Computed values

Within HSE06 hybrid DFT, a vanadium atom occupying a Zr lattice site in monoclinic zirconium oxide (space group P2₁/c) (charge 0, spin 1/2, about C1 symmetry, nucleus: Zr with 7 O at 2.04 to 2.29 Å, 3.15 Å from the atom with the most spin) (remark: hardly checked against measurements for such a metal; the isotropic part lacks core polarization) is found to have a ⁹¹Zr anisotropic hyperfine coupling constant b (A∥ = a + 2b) of -1.07 MHz.